Calculations on the gas-phase dissociative ionization e⁻ + SiI(OMe)3 → Si(OMe)3 + I⁺ + 2 e⁻ with PBE0-D3(BJ)//ωB97X-D3(BJ) (remark: not checked against measurements) yield a thermochemical threshold energy at 0 K of 13.93 eV.
Calculations on the gas-phase ion-pair formation e⁻ + GaMe2(NMe2) → GaMe(NMe2)⁺ + CH3⁻ + e⁻ with ωB97M-V//ωB97X-D3(BJ) (remark: not checked against measurements) yield a thermochemical threshold energy at 0 K of 9.33 eV.
With r²SCAN-D4//ωB97X-D3(BJ), we obtain for the C6H6⁺ + W(C6H6) + 2e⁻ fragmentation channel of gas-phase W(C6H6)2 under electron impact (remark: not checked against measurements; a ground state's spin is unsure) a thermochemical threshold energy at 0 K of 13.10 eV.
Calculations on the gas-phase DEA pathway from Zn(NCO)2 to the fragment anion NCO⁻ and its neutral counterpart Zn(NCO) with B2GP-PLYP-D3(BJ)//ωB97X-D3(BJ) (remark: not checked against measurements) yield a thermochemical threshold energy at 0 K of 0.89 eV.
Calculations on the gas-phase dissociative ionization e⁻ + InMe2(OCH2CF3) → InMe(OCH2CF3)⁺ + CH3 + 2 e⁻ with B2GP-PLYP-D3(BJ)//ωB97X-D3(BJ) (remark: not checked against measurements) yield a thermochemical threshold energy at 0 K of 9.19 eV.
With PBE0-D3(BJ)//ωB97X-D3(BJ), we obtain for the CF3⁺ + AlH2 + 2e⁻ fragmentation channel of gas-phase AlH2(CF3) under electron impact (remark: not checked against measurements) a thermochemical threshold energy at 0 K of 12.24 eV.
Calculations on the gas-phase ion-pair formation e⁻ + SiMe2(OSiMe3)2 → SiMe2(OSiMe3)⁺ + OSiMe3⁻ + e⁻ (parent molecule: octamethyltrisiloxane) with B2GP-PLYP-D3(BJ)//ωB97X-D3(BJ) (remark: not checked against measurements) yield a thermochemical threshold energy at 0 K of 8.86 eV.
Calculations on the gas-phase ion-pair formation e⁻ + CF3CH2CF3 → CF3CH2CF2⁺ + F⁻ + e⁻ (parent molecule: 1,1,1,3,3,3-hexafluoropropane) with CCSD(T)//ωB97X-D3(BJ) (remark: not checked against measurements) yield a thermochemical threshold energy at 0 K of 10.32 eV.
Calculations on the gas-phase dissociative electron attachment e⁻ + Sn(OH)(acac) → Sn(acac)⁻ + OH (acac: acetylacetonato) with r²SCAN-D4//ωB97X-D3(BJ) (remark: not checked against measurements; a ground state's spin is unsure) yield a thermochemical threshold energy at 0 K of 3.36 eV.
Calculations on the gas-phase dissociative electron attachment e⁻ + Hdmae → CH2NMe2 + CH2OH⁻ (parent molecule: 2-dimethylaminoethanol) with CCSD(T)//ωB97X-D3(BJ) (remark: not checked against measurements) yield a thermochemical threshold energy at 0 K of 3.61 eV.
Calculations on the gas-phase dissociative electron attachment e⁻ + GeF4(SMe2) → GeF3(SMe2)⁻ (as loosely held pieces) + F with r²SCAN-D4//ωB97X-D3(BJ) (remark: not checked against measurements) yield a thermochemical threshold energy at 0 K of 1.72 eV.
With PBE0-D3(BJ)//ωB97X-D3(BJ), we obtain for the gas-phase reaction e + NbF3Cl2 → NbF2Cl2 + F⁺ + 2e (remark: not checked against measurements) a thermochemical threshold energy at 0 K of 22.18 eV.
Calculations on the gas-phase dissociative ionization e⁻ + WF5(OEt) → WF4(OEt)⁺ + F + 2 e⁻ with r²SCAN-D4//ωB97X-D3(BJ) (remark: not checked against measurements) yield a thermochemical threshold energy at 0 K of 12.77 eV.
With ωB97M-V//ωB97X-D3(BJ), we obtain for the gas-phase dissociative electron attachment e⁻ + Sb(NMe2)2 → Sb(NMe2) + NMe2⁻ (remark: not checked against measurements; a ground state's spin is unsure) a thermochemical threshold energy at 0 K of 1.60 eV.
Calculations on the gas-phase DEA reaction MoSCl + e⁻ → MoCl⁻ + S with B2GP-PLYP-D3(BJ)//ωB97X-D3(BJ) (remark: not checked against measurements; a ground state's spin is unsure) yield a thermochemical threshold energy at 0 K of 3.42 eV.
With B2GP-PLYP-D3(BJ)//ωB97X-D3(BJ), we obtain for the gas-phase dissociative ionization e⁻ + B(CH2Ph)Cl2 → BCl2 + CH2Ph⁺ + 2 e⁻ (remark: not checked against measurements) a thermochemical threshold energy at 0 K of 11.05 eV.
With PBE0-D3(BJ)//ωB97X-D3(BJ), we obtain for the gas-phase dissociative electron attachment e⁻ + NSi2H6 → SiH3N⁻ + SiH3 (parent molecule: disilylaminyl radical) (remark: not checked against measurements) a thermochemical threshold energy at 0 K of 2.39 eV.
With r²SCAN-D4//ωB97X-D3(BJ), we obtain for the gas-phase dissociative ionization e⁻ + Hdmae → (CH3)2NCHCH2OH⁺ + H + 2 e⁻ (parent molecule: 2-dimethylaminoethanol) a thermochemical threshold energy at 0 K of 9.11 eV.
Calculations on the gas-phase dissociative ionization e⁻ + CuH(dmap) → Cu(dmap)⁺ + H + 2 e⁻ (dmap: 1-dimethylamino-2-propoxo) with ωB97M-V//ωB97X-D3(BJ) (remark: not checked against measurements) yield a thermochemical threshold energy at 0 K of 9.35 eV.
Calculations on electron-impact ion-pair formation from gas-phase SiHClBrI giving SiHClBr⁺ and I⁻ with r²SCAN-D4//ωB97X-D3(BJ) (remark: not checked against measurements) yield a thermochemical threshold energy at 0 K of 7.82 eV.
With B2GP-PLYP-D3(BJ)//ωB97X-D3(BJ), we obtain for the loss of Cl⁻ from MoF4Cl2 on gas-phase electron attachment to leave neutral MoF4Cl (remark: not checked against measurements) a thermochemical threshold energy at 0 K of -1.56 eV.
With B2GP-PLYP-D3(BJ)//ωB97X-D3(BJ), we obtain for the gas-phase dissociative electron attachment e⁻ + MoCl3(OtBu) → MoCl3 + OtBu⁻ (remark: not checked against measurements) a thermochemical threshold energy at 0 K of 1.90 eV.
With B2GP-PLYP-D3(BJ)//ωB97X-D3(BJ), we obtain for the gas-phase dissociative ionization e⁻ + Be(OH) → Be + OH⁺ + 2 e⁻ (remark: not checked against measurements) a thermochemical threshold energy at 0 K of 17.58 eV.
Calculations on the gas-phase dissociative electron attachment e⁻ + SiH(OSiH3) → Si(OSiH3) + H⁻ with B2GP-PLYP-D3(BJ)//ωB97X-D3(BJ) (remark: not checked against measurements) yield a thermochemical threshold energy at 0 K of 2.54 eV.